GaN(0001) with a 3:4 F:top-layer Ga ratio, after substitution of 2.9 N nm⁻² by 3 F apiece (cell area 1.05 nm²) was studied in r2SCAN+rVV10 (remark: a rebuilt layer, which a real surface needn't reach; from a provisional projection; the polar slab has an unscreened field), where its mean fluorine–gallium ICOHP for added fluorine that is 2-fold coordinated by gallium and sits over 0.6 Å below at least one of those atoms equals -4.30 eV and its mean F–Ga bond index ICOBI for added F located more than 0.6 Å below the topmost of its 2 bonded Ga equals 0.37.